Simulation summary

When a Ga atom (neighbours O at 1.86, 1.88 and 1.89 Å; nearest metal Ga at 3.05 Å; 1.75 Å from the defect) with the most spin in its sphere at an O vacancy (charge +1; the missing O was bonded to 1 In and 2 Ga; nearest metals Ga at 1.8 Å, Ga at 1.9 Å, In at 2.0 Å, Ga at 3.0 Å and Ga at 3.3 Å) in non-crystalline In-Ga oxide of metal composition In:Ga = 1:2 is calculated with HSE06 on r²SCAN geometries (remark: a learned potential made the glass; this form is never the stable one in HSE06), the net s spin on the atom (in its PAW sphere) is 0.100 electrons, the net p spin on the atom (in its PAW sphere) is 0.085 electrons and the net d spin on the atom (in its PAW sphere) is 0.011 electrons.
We ran r2SCAN on Li on a lattice site in diamond cubic Si and found that its distance from the Li atom to its nearest neighbour, Si (charge 0) is 2.43 Å, its displacement of the Li atom from the lattice site (charge 0) is 0.36 Å, its distance from the Li atom to its nearest neighbour, Si (charge -1) is 2.42 Å and its displacement of the Li atom from the lattice site (charge -1) is 0.35 Å.
We ran ωB97X-D3(BJ) on the transition structure for formation of SiCl(CH₃)₃ and SiH₃Cl via gas-phase ligand exchange of SiH(CH₃)₃ with SiH₂Cl₂ (reaction path with spin multiplicity 1) and found that its magnitude of the imaginary frequency is 177 cm-1, its Si-Si distance (additional bond between the two reactants) is 2.96 Å, its Si-Si Mayer bond order (additional bond between the two reactants) is 0.18 and its total Hirshfeld charge on the first reactant's atoms is 0.21 e.
When the aqueous cleavage of the Si-N bond of SiH2(NH2)-NHSiH3 (a cluster model of hydrogen-rich nitride or polysilazane) by F⁻ (with 3 extra explicit water molecules and 1 M etchant, via an associative route) is calculated with ωB97M-V/C-PCM//B3LYP-D4 (remark: this method missed its lab check; ωB97M-V's Si-N barriers are far below those from measured etch rates), the Gibbs energy barrier at 25 °C (largest rise from the reactants or any minimum reached first) is 66.2 kJ/mol and the log10 of the Eyring rate per bond in s⁻¹ (25 °C, 1 mol/L of etchant) is 1.2.
When gaseous Cu(O2CH)2 (name: bis(formato)copper) is calculated with ωB97X-D3(BJ), the Hirshfeld charge on the Cu atom is 0.73 e, the Hirshfeld charge on each formato ligand is -0.36 e, the Hirshfeld spin population on the Cu atom is 0.68 and the Hirshfeld spin population on each formato ligand is 0.16.
We ran ωB97M-V//ωB97X-D3(BJ) on the gas-phase formation of Rh(CH₂CHCH₂)₂(SiCl₃) and CH₃CHCH₂ from Rh(CH₂CHCH₂)₃ and SiHCl₃ by silylation and found that its Eckart tunneling factor at the highest transition state (100 °C) is 1.4, its Eckart tunneling factor at the highest transition state (200 °C) is 1.3, its Eckart tunneling factor at the highest transition state (300 °C) is 1.2 and its Eckart tunneling factor at the highest transition state (400 °C) is 1.1.
When the first intermediate in the aqueous cleavage of the Ge-Ge bond of Ge(GeH3)F2-GeH3 (a cluster model of germanium) by OH⁻ (3 further explicit waters, etchant at 1 mol/L, associative path; at this point: adduct) is calculated with ωB97M-V/SMD//B3LYP-D4, the Ge-Ge Wiberg bond order (bond to the leaving group) is 0.93, the intrinsic atomic orbital charge on the central Ge is 0.99 e, the intrinsic atomic orbital charge on the leaving Ge is 0.24 e and the Ge-O Wiberg bond order (new bond) is 0.69.
We ran harmonic transition-state theory on RPBE//rev-vdW-DF2 on the bond scission step Si(CH₃)₂(OC(CH₃)(CHC(CH₃)(O)))(ad) → Si(CH₃)(OC(CH₃)(CHC(CH₃)(O)))(ad) + CH₃(ad) at the (0001) face of Co and found that its log10 of the forward rate constant in s⁻¹ (200 °C) is 4.3, its log10 of the forward rate constant in s⁻¹ (300 °C) is 5.7, its log10 of the forward rate constant in s⁻¹ (400 °C) is 6.6 and its log10 of the backward rate constant in s⁻¹ (300 °C, per site at unit coverages) is 5.1.